the aqueous cleavage of the Si-O bond of SiF3-OSi(NH2)3 (a cluster model of silicon oxynitride) by HF, 3 further explicit waters, etchant at 1 mol/L, associative path / B3LYP-D4/C-PCM (remark: this method missed its lab check) / Gibbs free energy rise ΔG (25 °C, between the two barrier-defining points of ωB97M-V): 32.8 kJ/mol
Si–Ge bond cleavage in Si(GeH3)2(OH)-GeH3 (a cluster model of SiGe) by HF together with H3O⁺ in aqueous solution, 3 further explicit waters, etchant at 1 mol/L, its parts already together, associative path / B3LYP-D4/C-PCM (remark: this method missed its lab check; ωB97M-V's barriers for Ge and SiGe are far above those from measured etch rates) / Gibbs free energy rise ΔG (25 °C, between the two barrier-defining points of ωB97M-V): 115.2 kJ/mol
the aqueous cleavage of the W-N bond of WO2(OH)-NHWO2OH (a cluster model of the oxidised surface of a nitride of W) by HF, 3 further explicit waters, etchant at 1 mol/L, a path on which the metal first binds the new group / B3LYP-D4/C-PCM (remark: this method missed its lab check; the metal has fewer neighbors than in many solids, so may react far more easily than its film; the metal may hold too few waters; ωB97M-V's barriers on metals are below measured ones; forms with a further bridge, which can be much lower, were left out) / Gibbs free energy rise ΔG (25 °C, between the two barrier-defining points of ωB97M-V): 16.5 kJ/mol
cleavage of the Si-N bond in SiH(OH)2-NHSiH3 (Si3N4 cluster model) by aqueous HF in the presence of HCl, 3 further explicit waters, etchant at 1 mol/L, its parts already together, associative path / B3LYP-D4/C-PCM (remark: this method missed its lab check; ωB97M-V's Si-N barriers are far below those from measured etch rates) / Gibbs free energy rise ΔG (25 °C, between the two barrier-defining points of ωB97M-V): 24.6 kJ/mol
H3PO4-assisted hydrolysis of the Si–N bond in the SiCN cluster model Si(NH2)3-NHSi(CH3)3 in aqueous solution, 3 further explicit waters, etchant at 1 mol/L, associative path / B3LYP-D4/C-PCM (remark: this method missed its lab check; probably overstates the barrier, as another protonated group would leave first; another of the molecules may react from a side branch more easily; rough, as its top isn't a saddle; ωB97M-V's Si-N barriers are far below those from measured etch rates) / Gibbs free energy rise ΔG (25 °C, between the two barrier-defining points of ωB97M-V): 35.0 kJ/mol
the aqueous cleavage of the In-O bond of In(OH)F(H2O)-OIn(OH)2(H2O) (a cluster model of In2O3) by F⁻, 3 further explicit waters, etchant at 1 mol/L, a path on which the metal first binds the new group / B3LYP-D4/C-PCM (remark: this method missed its lab check; the metal has fewer neighbors than in many solids, so may react far more easily than its film; the metal may hold too few waters; ωB97M-V's barriers on metals are below measured ones; forms with a further bridge, which can be much lower, were left out) / Gibbs free energy rise ΔG (25 °C, between the two barrier-defining points of ωB97M-V): 32.6 kJ/mol
the aqueous cleavage of the Si-Ge bond of SiH2(OH)-GeH3 (a cluster model of SiGe) by water (helped by NH3), 3 further explicit waters, etchant at 1 mol/L, associative path / B3LYP-D4/C-PCM (remark: this method missed its lab check; ωB97M-V's barriers for Ge and SiGe are far above those from measured etch rates) / Gibbs free energy rise ΔG (25 °C, between the two barrier-defining points of ωB97M-V): 55.2 kJ/mol
H3PO4-driven Si-O bond-breaking step of Si(CH3)2-O within the low-k organosilicate model ring Si(CH3)2O(SiH2O), in water, 3 further explicit waters, etchant at 1 mol/L, associative path / B3LYP-D4/C-PCM (remark: this method missed its lab check) / Gibbs free energy rise ΔG (25 °C, between the two barrier-defining points of ωB97M-V): 43.5 kJ/mol